Calculated properties

| Formula | Case | Functional | Remark | Orientationally averaged static dielectric constant | Static dielectric constant along a | b-axis static k value | εc(0) |
|---|---|---|---|---|---|---|---|
| BaTiO₃ perovskite with 1 Zn on Ti sites and 1 oxygen vacancy per 8 f.u. | Cm symmetry, lowest in energy of the configurations tested, zero-stress cell, axes apc ≤ bpc ≤ cpc, single domain at constant strain and 0 K | GGA-PBEsol | the same calculation in r2SCAN+rVV10 missed its lab check; the cell is polar, so this may be a frozen ferroelectric's response | 78.7 | 98.9 | 98.9 | 38.3 |